| formula | functional | remark | log10 of the forward rate constant in s⁻¹ at 200 °C | log10 of the forward rate constant in s⁻¹ at 300 °C | log10 of the forward rate constant in s⁻¹ at 400 °C | 300 °C reverse rate constant per site at unit coverages, log10(k/s⁻¹) | reactive sticking coefficient at 300 °C (log10) |
|---|---|---|---|---|---|---|---|
| surface decomposition of CH3Cl* to CH3* + Cl* on the Al termination of θ-CuAl2(001) | harmonic transition-state theory on r2SCAN+rVV10//rev-vdW-DF2 | the same calculation in rev-vdW-DF2 missed its lab check on barriers | 9.6 | 10.2 | 10.7 | -7.6 | -1.5 |